Calculated properties

According to r²SCAN, from the optical spectrum, MgIr2Sn2 (space group #164) has a conduction-electron plasma energy of 5.19 eV.